Compound; Case; Method; Remark; Result
gas-phase metathesis CpNi(C₃H₅) + SiCl(CH3)3 → CpNiCl + Si(CH2CHCH2)(CH3)3; -; PW6B95-D3(BJ)//ωB97X-D3(BJ); not checked against measurements; H(products) − H(reactants) at 298 K 33.8 kJ mol⁻¹
HCOO coadsorbed with EtCp on Ir(211) (EtCp preadsorbed at 1.6 nm⁻²); 1.82 nm² cell; r²SCAN+rVV10//rev-vdW-DF2; the same calculation in rev-vdW-DF2 missed its lab check on clean surfaces; E_form (ref. H2O(g), CH4(g), H2(g)) 0.48 eV